orthorhombic Pca2_1 HfO2:Sr (3.12% of cation sites) with compensating vacancies on 1.56% and additional uncompensated vacancies on 3.12% of the O sites, cell and ions relaxed to zero stress, single Hf31SrO61 SQS cell | DFT (r2SCAN) (remark: not checked against measurements) | mean static permittivity (at fixed strain): 22.0 | mean optical permittivity: 4.99 | static permittivity along the long axis a (at fixed strain): 19.6 | static permittivity along b (at fixed strain): 23.3 | static permittivity along the polar axis c (at fixed strain): 23.1
O diffusion into the Al-terminated RuAl(100) surface, 5.6 O/nm² adlayer (4/cell), weakest-bound atom, subsurface ≤ 2.15 Å deep → 2.15–4.3 Å deep, most stable site of each range, rest on the surface | BEEF-vdW on rescaled rev-vdW-DF2 geometries (remark: not checked against measurements; metastable, as a structure with another adatom moved lies lower; a lower minimum on the outer side makes the barrier from there higher; the saddle leads to a state with another adatom moved; not the effective barrier, as the route passes a lower minimum that would trap the atom) | energy of the saddle point relative to the starting site (without zero-point energy): 1.13 eV
sphalerite (ZnS), V_S–V_S pair, charge 0, atom: S with 4 Zn at 2.27 to 2.37 Å, 3.8 Å from the defect | DFT (r2SCAN) | Bader charge of S (ground state): -0.93 e | change in the Bader charge of S (from the perfect crystal): 0.01 e
a-In–Ga–Zn–O with cation ratio In:Ga:Zn = 1:3:2, O atom (bonded to 1 In, 2 Ga and 1 Zn; 3.97 Å from the defect) at interstitial H (charge -1; as a hydroxyl; nearest metals Zn at 2.4 Å, Ga at 2.4 Å, In at 2.7 Å, Zn at 2.8 Å and Zn at 2.8 Å) | HSE06 on r2SCAN geometries (remark: such values missed their lab check; a learned potential made the glass; metals trap two of the electrons, and in HSE06 such forms are almost never as stable as charge +1) | quadrupole coupling C_Q of ¹⁷O: -2.20 MHz
HfZrO4 [Pc], H_i–Al_Zr pair, polar orthorhombic phase, Hf and Zr in alternate (001) planes, charge +1, spin 1/2, about C1 symmetry, nucleus: Zr with 7 O at 2.04 to 2.25 Å, 2.04 Å from the atom with the most spin | PBEsol on HSE06 geometries (remark: a lower, rearranged state exists; the isotropic part lacks core polarization) | axial ⁹¹Zr hyperfine coupling b (A∥ = a + 2b): 0.35 MHz
a-In–Ga–Zn–O with cation ratio In:Ga:Zn = 1:4:1, O atom (neighbours Ga at 1.83 Å (which has 4 O), Zn at 1.95 Å (4 O), Ga at 1.96 Å (3 O); 2.96 Å from the defect) at an O vacancy with one H 2.0 Å away (charge -1; as H on metal; the missing O was bonded to 1 In and 2 Ga; the metals nearest to the vacant site are Ga at 1.5 Å, In at 1.6 Å, Ga at 2.3 Å, Ga at 3.3 Å and Zn at 3.6 Å) | HSE06 on r2SCAN geometries (remark: such values missed their lab check; a learned potential made the glass; metals trap two of the electrons, and in HSE06 such forms are almost never as stable as charge +1) | quadrupole coupling C_Q of ¹⁷O: 6.37 MHz | field-gradient asymmetry η: 0.52
clean anatase TiO2(101) surface, ordered monolayer of the phosphonic acid C11H23O3P (R-PO(OH)2 → RPO3H* + H*, R = undec-10-enyl, H* on a surface anion), Γ = 5.17 molecules nm⁻², 2/cell | optB88-vdW on rev-vdW-DF2 geometries (remark: this kind of calculation missed its lab check; such changes were mostly too negative; protons moved, so the layer isn't quite the equation's product) | change in work function on coating (the step in the vacuum level, with no band bending): -1.17 eV
TiSi2 [Cmcm], bound Cl–vacancy pair, with the vacancy on the Ti site,, Cl coordinated by 8 Si | PBEsol on rescaled r2SCAN geometries (remark: not checked against measurements) | binding energy of interstitial Cl to the vacancy (positive if they attract, without zero-point energy): 3.05 eV | binding energy of interstitial Cl to the vacancy (positive if they attract, with zero-point energy from r2SCAN): 3.09 eV
O2 on GaN(10-10) with OH on all top Ga sites and H on all top N sites, one per site, molecularly adsorbed at 1.01 per nm² | r2SCAN+rVV10 (remark: not checked against measurements) | adsorption energy (negative if bound): -0.18 eV
O vacancy near the interface of HfO2 on SiO2 on Si(001), 0.1 Å into amorphous HfO2 from interface 3 (the second SiO2/HfO2 interface), site bonded to 2 Hf + 1 Si | HISS (remark: one site in one model; a lower structure may be missing; the same calculation in HSE06 missed its lab check) | effective correlation energy U (charge +1): -2.14 eV
one additional Cl atom incorporated in an amorphous Ta75Si25 matrix, mean of per-cell values, equilibrium occupation probability of 0.5 for the minimum-energy site, ideal gaseous Cl2 | DFT (r2SCAN) (remark: not checked against measurements; a most stable site has a host atom moved to another place, and a lower one may have been missed; the glass itself settled at a site, which makes this unsure; a learned potential made the glass) | log10 of the gas pressure in bar (25 °C): 33.9 | log10 of the gas pressure in bar (100 °C): 29.1 | log10 of the gas pressure in bar (400 °C): 20.3
reaction Ni(Me-amd)2(g) + 7/2 CH3OH(g) → Ni(s) + 7/2 CO(g) + 2 N2(g) + 8 CH4(g), Me-amd: N,N'-dimethylacetamidinate | optB88-vdW//rev-vdW-DF2 (remark: this method missed its lab check, putting depositions too far uphill) | electronic reaction energy: -1.93 eV | reaction free energy with each gas at 1 bar (200 °C): -8.62 eV | reaction free energy with each gas at 1 bar (300 °C): -9.82 eV | reaction free energy with each gas at 1 bar (400 °C): -11.02 eV
a-In–Ga–Zn–O with cation ratio In:Ga:Zn = 2:3:1, O atom (neighbours Ga at 1.89 Å (which has 4 O), Zn at 2.02 Å (4 O), Zn at 2.04 Å (4 O), In at 2.13 Å (5 O); 2.64 Å from the defect) at an O vacancy (charge +2; the missing O was bonded to 2 In and 2 Ga; nearest metals Ga at 2.2 Å, In at 2.4 Å, In at 2.5 Å, Ga at 3.0 Å and Ga at 3.3 Å), 1 eV broadening, energies calibrated against the measured ZnO peak | r2SCAN with a full core hole (remark: such values missed their lab check; a learned potential made the glass) | onset of the O K-edge absorption (where the cross-section reaches 0.25 Mb): 532.45 eV | centroid of the O K-edge absorption (over 528 to 548 eV): 538.47 eV | peak energy of the O K-edge absorption (1st of 2 peaks): 535.9 eV | peak energy of the O K-edge absorption (2nd of 2 peaks): 544.0 eV
(01-12) surface of α-AlF3 at its hexacoordinate site, ligand transfer F* + TiCl4 → Cl* + TiFCl3, which hands Cl to a top Al atom (originally bonded to 6 F; already with 1 Cl in place of as many F), 1.92 nm^2 surface supercell | r2SCAN+rVV10 (remark: not checked against measurements; the ligand ends on another atom) | reaction energy (from the separated reactants to the separated products): 0.14 eV
amorphous Ga-Zn-O with Ga:Zn = 1:2, Ga atom (bonded to 5 O at 1.84 to 2.12 Å), undefected host, quenched structure no. 4 | HSE06 on r2SCAN geometries (remark: such values missed their lab check; a learned potential made the glass) | quadrupole coupling C_Q of ⁷¹Ga: -11.6 MHz
interstitial F in amorphous Ga2O3, mean over sites | DFT (r2SCAN) (remark: a learned potential made the glass; not checked against measurements; a lower hop is often missed; one hop doesn't show how mobile it is) | lowest single-hop barrier (charge -1, F moves to another place): 1.01 eV
MgO, Ga_Mg–Ga_Mg pair, charge 0, atom: Ga with 6 O at 2.23 to 2.39 Å, part of the defect | r2SCAN ΔSCF (remark: such values missed their lab check, which had only other elements) | core-level Ga 2p binding-energy shift (relative to Ga on Mg's site at charge +1): -2.35 eV | initial-state part of the Ga 2p shift (relative to Ga on Mg's site at charge +1): -1.79 eV | final-state (screening) part of the Ga 2p shift (relative to Ga on Mg's site at charge +1): -0.56 eV
lone Co adatom on the Ag-alloyed Ta(110) surface, with Ag in 25% of top-layer sites | transition-state theory on PBEsol with r2SCAN+rVV10's prefactor (remark: not checked against measurements; functionals disagree on its spin; the added element's arrangement is assumed) | rate per path of hopping in the easiest direction (25 °C): 3.3e-08 s⁻¹ | rate per path of hopping in the easiest direction (100 °C): 0.00034 s⁻¹ | rate per path of hopping in the easiest direction (250 °C): 12 s⁻¹ | rate per path of hopping in the easiest direction (400 °C): 4200 s⁻¹
AlN (amorphous), reaction Al-N + CH3OH → Al-OCH3 + H-N of one molecule with one Al-N bond, at a typical 1.92 Å Al–N bond (attacked Al with CN = 4 to N, leaving N bound to 4 Al, angles 102°, 106° and 124° to the bond), final state | r2SCAN+rVV10 (remark: a learned potential made the glass; other bonds change too; the molecule falls apart with no barrier; the attacked bond doesn't fully break) | Bader charge of the attacked Al: 2.42 e | Bader charge of the leaving N: -1.98 e | Bader charge of the molecule's O: -1.48 e | Bader charge of the transferred H: 0.36 e
gaseous CoCp(PMe3), name: (cyclopentadienyl)(trimethylphosphine)cobalt | binary-encounter-Bethe (BEB) theory on Hartree-Fock orbitals with an ωB97M-V threshold (remark: not checked against measurements) | total electron-impact ionization cross section at 50 eV: 24.5 Å² | total electron-impact ionization cross section at 70 eV: 26.2 Å² | total electron-impact ionization cross section at 100 eV: 25.9 Å² | total electron-impact ionization cross section at 200 eV: 21.1 Å² | total electron-impact ionization cross section at 500 eV: 12.8 Å² | total electron-impact ionization cross section at 1000 eV: 7.89 Å²
the reactant complex of the gas-phase protolysis NbH3Cp2 + HCl → NbH2Cp2Cl + H2, singlet | ωB97X-D3(BJ) | H-H distance (bond that the reaction forms): 1.56 Å | H-H Mayer bond order (bond that the reaction forms): 0.09
a-In–Ga–Zn–O with cation ratio In:Ga:Zn = 2:1:3, Zn atom (neighbours O at 2.01, 2.01 and 2.08 Å; H at 1.73 Å; nearest metal Zn at 3.05 Å; 1.73 Å from the defect) at an O vacancy holding one H (charge +1; as H on metal; the missing O was bonded to 2 In and 2 Zn; nearest metals Zn at 2.0 Å, In at 2.3 Å, In at 2.3 Å, Zn at 3.0 Å and Zn at 3.1 Å) | HSE06 on r2SCAN geometries (remark: such values missed their lab check; a learned potential made the glass) | quadrupole coupling C_Q of ⁶⁷Zn: 16.4 MHz | field-gradient asymmetry η: 0.85
FE Hf0.5Zr0.5O2(111) (Pca2_1) between (111)-oriented platinum plates with no voltage across them, 6 cation planes thick, ordered alloy, fcc Pt strained to fit the film, abrupt single-domain model, polarization counted from cubic fluorite, with Ta in place of all the outermost cations and 1/2 O added for each outermost cation at its top interface, polarized away from the top interface | RPBE on r2SCAN+rVV10 geometries (remark: not checked against measurements; an electrode reconstructed; an electrode reconstructed in the reference capacitor) | shift of the top interface's electron barrier from the stoichiometric interface's: -0.55 eV
a-In–Ga–Zn–O with cation ratio In:Ga:Zn = 1:1:4, Ga atom (bonded to 4 O at 1.84 to 1.92 Å), undefected host, quenched structure no. 5 | DFT (r2SCAN) (remark: such values missed their lab check; a learned potential made the glass) | quadrupole coupling C_Q of ⁷¹Ga: -14.4 MHz | field-gradient asymmetry η: 0.78